Simulation summary

KLaHfO4 [P4/nmm] by DFT-r2SCAN => lowest ω_opt(Γ) (< 0 if imaginary) 45.17 cm^-1
NaNbS₂ [No. 194], under biaxial strain of +3% in the (101̄0) plane by PET-OMAD-S (machine-learned potential) => lowest ω_opt(Γ) (< 0 if imaginary) 43.74 cm^-1
Cd2Zn2TeSe3 [Fmm2] by DFT-PBE => lowest ω_opt(Γ) (< 0 if imaginary) 49.35 cm^-1
NaCdP [No. 186] by PET-OMAD-S (machine-learned potential) => lowest ω_opt(Γ) (< 0 if imaginary) 34.99 cm^-1
HfZr₂SiO₈ [No. 12] by DFT-PBEsol => lowest ω_opt(Γ) (< 0 if imaginary) 35.39 cm^-1, mean electronic dielectric constant ε∞ 4.838, orientationally averaged refractive index in the long-wavelength limit 2.200
tetragonal rutile tin dioxide by DFT-PBE => lowest ω_opt(Γ) (< 0 if imaginary) 110.0 cm^-1
ordered PbS₀.₅Se₀.₅ [No. 123], +3% axial strain in the [001] direction by DFT-PBEsol => lowest ω_opt(Γ) (< 0 if imaginary) -60.34 cm^-1
RuIr₃O₈ [No. 148] by SevenNet-0 (machine-learned potential) => lowest ω_opt(Γ) (< 0 if imaginary) 103.3 cm^-1